| Crystal | Symmetry | Method | Remark | E$_{form}$ [eV atom⁻¹] |
|---|---|---|---|---|
| CsTlPdSe2 | Imm2 | LDA | doubtful: it includes the strain energy of another functional's geometry | -0.58 |
| AuLi$_{2}$S$_{2}$ | I4/mmm | rev-vdW-DF2 | - | -0.79 |